{"formula": "LuH2 (lutetium dihydride)", "sg": "Fm-3m, No. 225", "case": "on the lattice of LaH2", "xc": "GGA-PBE", "density of states within about 0.2 eV of the Fermi level [states/eV per atom]": 0.258, "mean Fermi velocity [10⁵ m/s]": 6.094, "shear modulus (Hill average) [GPa]": 23.73, "Young's modulus (Hill average) [GPa]": 45.25, "elastic constant C11 [GPa]": 51.02, "elastic constant C12 [GPa]": -4.81}
{"formula": "Ga1 Mg6 Sb1", "sg": "P-6m2, No. 187", "xc": "r2SCAN+SOC", "density of states within about 0.2 eV of the Fermi level [states/eV per atom]": 0.387}
{"formula": "Al3 Cu3 Ni2", "sg": "P4mm, No. 99", "xc": "GGA-PBE", "density of states within about 0.2 eV of the Fermi level [states/eV per atom]": 0.401}
{"formula": "Ir7Pt", "sg": "Cmmm", "case": "-2.4% biaxial strain in the (010) plane", "xc": "rSCAN", "density of states within about 0.2 eV of the Fermi level [states/eV per atom]": 0.912}